AgS2 in Pa-3, element: S, hole: whole
functional: HSE06, with a whole hole
position of the first maximum in the first derivative of the HSE06 S K-edge XAS spectrum: 2467.1 eV
S K-edge first-peak energy (HSE06): 2469.7 eV
HSE06 absorption cross section at the first S K-edge peak: 0.22 Mb
position of the most intense feature in the sulfur K-edge spectrum with the HSE06 hybrid functional: 2469.7 eV